First-principles data

1. orthorhombic Sc6Ir5Ga (Immm, orthorhombic): r2SCAN meta-GGA bare conduction-electron plasma energy Ep 2.69 eV, minimum unscreened plasma energy over polarizations 2.59 eV, lowest plasmon energy ħω_pl 13.06 eV, −ε′/ε″ (633 nm) 0.69, total solar absorptance of an opaque surface 38 %, fraction of daylight transmitted by a 10-nm-thick film 43 %
2. tetragonal Ca2Ag4InSn3 (P-4m2, tetragonal): r2SCAN meta-GGA plasma frequency 4.97 eV, RMS Fermi velocity 7.35 ×10⁵ m/s, figure of merit ρ0λ 15.1 ×10⁻¹⁶ Ω m², lowest free-carrier plasma energy 4.08 eV, ωp,max 5.36 eV, product of resistivity and electron mean free path along the most favourable axis 12.9 ×10⁻¹⁶ Ω m²
3. Cs2Bi2PuS6 (C2/m): r2SCAN+rVV10 maximum integrated spin magnetization within an atomic sphere 4.04 μ_B
4. Mo4Fe2C (Fd-3m): r2SCAN meta-GGA Mo 4d orbital occupancy per atom 5.2, barycentre of the filled part of the Mo 4d band referenced to the Fermi energy -3.03 eV, Fe 3d orbital occupancy per atom 6.6, barycentre of the filled part of the Fe 3d band referenced to the Fermi energy -2.99 eV, C 2p orbital occupancy per atom 3.2, barycentre of the filled part of the C 2p band referenced to the Fermi energy -5.07 eV
5. monoclinic Y3Se4 (C2/m, monoclinic): r2SCAN+rVV10 mean Bader atomic volume of yttrium 15.7 Å^3, mean Bader atomic volume of selenium 36.5 Å^3
6. VCrAlC (R3m): r2SCAN meta-GGA C-site Vzz 0.40 ×10²¹ V/m², EFG asymmetry (C) 0.59
7. monoclinic Rh3PtSn4 (Pm, monoclinic): r2SCAN meta-GGA elastic tensor component C11 252 GPa, elastic tensor component C12 131 GPa, elastic tensor component C13 114 GPa, elastic tensor component C22 158 GPa, elastic tensor component C23 99.5 GPa, elastic tensor component C33 125 GPa
8. TaW2Se2S4 (P3m1): r2SCAN+rVV10 S 3p orbital occupancy per atom 4.3, barycentre of the filled part of the S 3p band referenced to the Fermi energy -4.28 eV
9. cubic Ca4P2Te (Fd-3m, cubic): r2SCAN+rVV10 average Ca Bader charge 1.45 e, average P Bader charge -2.13 e, average Te Bader charge -1.53 e
10. orthorhombic Ba3CuSi2 (Pnma, orthorhombic): r2SCAN meta-GGA ρλ figure of merit along the worst transport axis 274 ×10⁻¹⁶ Ω m²
11. monoclinic C16H16Br2O4S2 (C2/c, monoclinic): HSE06 hybrid DFT theoretical VBM–CBM gap 4.64 eV
12. CaLa2Ni2 (P4/mbm): r2SCAN meta-GGA L* 82, a* value -3, CIELAB yellow-blue coordinate b* 6, CIELAB chroma C* 7
13. ScHfRhPt (F-43m): r2SCAN meta-GGA Pt 5d orbital occupancy per atom 8.9, barycentre of the filled part of the Pt 5d band referenced to the Fermi energy -4.36 eV
14. rhombohedral Ag2Hf3OF12 (R-3m, rhombohedral): HSE06 hybrid DFT theoretical VBM–CBM gap 5.11 eV
15. half-Heusler TbPdBi: r2SCAN+rVV10 VB1–VB2 splitting 0.00 eV
16. trigonal Cs3Hg2PdF9 (P-3m1, trigonal): HSE06 hybrid DFT theoretical Eg^dir 2.87 eV
17. trigonal CsKSeO3 (P-3m1, trigonal): r2SCAN meta-GGA conduction-band effective mass 1.80 m_e
18. rhombohedral Li6PaO6 (R-3m, rhombohedral): HSE06 hybrid DFT largest unsigned sphere-projected magnetic moment among oxygen sites 0.15 μ_B
19. monoclinic VMoPt6 (C2/m, monoclinic): r2SCAN meta-GGA V 3d projected DOS at the Fermi level (states/eV per V atom) 0.89, Mo 4d projected DOS at the Fermi level (states/eV per Mo atom) 0.87, Pt 5d projected DOS at the Fermi level (states/eV per Pt atom) 0.35
20. tetragonal La2HfN2Se2 (I4/mmm, tetragonal): r2SCAN meta-GGA volume per atom 20.1 Å³/atom
21. monoclinic KTlMnBr4 (P2_1/m, monoclinic): HSE06 hybrid DFT theoretical VBM–CBM gap 4.65 eV
22. NaZnMoF6 (P-31c): r2SCAN+U avg. spin mag. moment per Mo (own + induced) 3 μ_B
23. monoclinic Ge5Te4Se (C2/m, monoclinic): r2SCAN+rVV10 mean energy of the filled tellurium 5p states measured from the valence band edge -3.43 eV, Se 4p orbital occupancy per atom 4.3, mean energy of the filled selenium 4p states measured from the valence band edge -3.60 eV
24. tetragonal LaZn2Ga2 (P4/nmm, tetragonal): r2SCAN meta-GGA mean Bader atomic volume of lanthanum 22.9 Å^3, mean Bader atomic volume of zinc 17.3 Å^3, mean Bader atomic volume of gallium 19.9 Å^3